Calculated properties

When hexagonal Laves phase ScFe2 (space group P63/mmc, no. 194) is calculated with r²SCAN, the partial DOS of Sc 3d states at EF per eV and Sc atom is 0.55 and the partial DOS of Fe 3d states at EF per eV and Fe atom is 0.55.

We ran r2SCAN shifted to the HSE06 gap on Na2CaPuO4 (space group P2/m) and found that its direct absorption onset at α = 1 μm⁻¹ is 3.54 eV, its calculated optical absorption onset relative to Eg is 0.08 eV, its direct absorption onset at α = 10 μm⁻¹ is 5.45 eV, its α at 589 nm (direct transitions only) is 0.00 per μm and its η_max of an ideal 0.5 μm thick solar cell (direct transitions only) is 1.0 %.

When Cs2AcBiSe4 (space group P2/m, no. 10) is calculated with r2SCAN+rVV10 shifted to the HSE06 gap, the n∞ is 2.53, the optical permittivity ε_opt is 6.39, the refractive index at a wavelength of 589 nm is 2.80, the long-wavelength Δn is 0.183, the birefringence value (Δn) at λ = 589 nm is 0.316 and the direct absorption onset at α = 1 μm⁻¹ is 2.66 eV.

When AuInSn2 (space group Cmcm, no. 63) is calculated with r²SCAN, the Au–In nearest-neighbor distance is 2.81 Å and the Au–Sn nearest-neighbor distance is 2.84 Å.